## PdBaS3 (P63/mmc)
HSE06 results
calculated direct band gap: 1.151 eV

## ZnAlMn2 (P4/mmm)
r2SCAN results
formation energy: -0.20 eV per atom

## Pd5Co3 (P4/mmm), +3% biaxial strain in the (001) plane, other dimensions held
PBEsol results
strain energy: 30.38 meV per atom
average in-plane normal stress (+ tensile, − compressive): 11.31 GPa

## ZnRb2H4 (I4/mmm)
PBEsol results
mass per unit volume: 3.650 g/cm^3
⟨dNN⟩: 2.117 Å
a-axis length: 3.998 Å
lattice parameter c: 13.68 Å
mean distance d_avg of the 6 nearest atoms from the Zn site: 1.921 Å